DFT results

Compound  Symmetry  System  Functional  Remark  Top optical phonon [cm⁻¹]
tetragonal intermetallic ScTiCuGa  P4mm, tetragonal  -  HSE12  without LO-TO splitting  255
tetragonal germanium disulfide  I-42d, tetragonal  ε_biax = +2.4% in the (110) plane  PBEsol  without LO-TO splitting  390
monoclinic Si7C  Cm, monoclinic  -  PBEsol  without LO-TO splitting  648
tetragonal barium titanium nitride (BaTiN2)  P4/nmm, tetragonal  -  PBEsol  without LO-TO splitting  787
YC3O6H3  R3m  -  r2SCAN  without LO-TO splitting  3070
MnOsAl  P4/nmm  +2% uniaxial strain along [100], other dimensions held  HSE06  without LO-TO splitting  390
gupeiite (triiron silicide)  -  ε = -2.4% along [001], all other strain components zero  r2SCAN  without LO-TO splitting  362
rhombohedral ordered Sn1.5Si1.5N4  R-3m, rhombohedral  -  PBEsol  without LO-TO splitting  849
B2 rhodium aluminide  Pm-3m, cubic  -  PET-OMat-S (machine-learned potential)  without LO-TO splitting  272
orthorhombic strontium indium tin germanide (Sr3In2SnGe)  Imm2, orthorhombic  in the Sr3Al2SnGe lattice  SevenNet-l3i5 (machine-learned potential)  without LO-TO splitting  188
tetragonal Rb2ZnGeTe4  I-42m, tetragonal  -  LDA  without LO-TO splitting  228
trigonal barium calcium silver arsenide (BaCaAg2As2)  P-3m1, trigonal  ε_biax = +1% in the (11-20) plane  PET-MAD-S 1.6 (machine-learned potential)  without LO-TO splitting  192
rhombohedral B5N2P2Sb  R3m, rhombohedral  -  r2SCAN  without LO-TO splitting  1012
MgHgTe2  Pmn21  at 1 GPa  PBEsol  without LO-TO splitting  269
triclinic TlHGeF6  P1, triclinic  -  SevenNet-0 (machine-learned potential)  without LO-TO splitting  2423
orthorhombic phosphorus trifluoride  Ama2, orthorhombic  at 0.5 GPa  PBEsol+D3(BJ)  without LO-TO splitting  793
monoclinic ordered Hf0.5Zr0.5S2  P2/m, monoclinic  [010] axis strained uniaxially by -1%  SevenNet-0+D3(BJ) (machine-learned potential)  without LO-TO splitting  339
trigonal Ge6SSe4Te  P3m1, trigonal  -  PBEsol  without LO-TO splitting  237
trigonal Cu3Sc3SeS5  P31m, trigonal  -  r2SCAN  without LO-TO splitting  409
tetragonal cesium indium iodide (CsIn4I5)  I4/m, tetragonal  -  r2SCAN  without LO-TO splitting  109
orthorhombic intermetallic Pd3Cu5  Cmmm, orthorhombic  ε = +2.4% along [001], all other strain components zero  MEAM (force field)  without LO-TO splitting  193
rhombohedral barium strontium copper germanide (BaSrCuGe)  R3m, rhombohedral  -  PET-MAD-S 1.6 (machine-learned potential)  without LO-TO splitting  166
Ga5As4Sb  R3m  at 1.5 GPa  PET-OMAD-S (machine-learned potential)  without LO-TO splitting  266
Ga4N3As  P3m1  -3% uniaxial strain along [1-100]  PET-MAD-S 1.6 (machine-learned potential)  without LO-TO splitting  662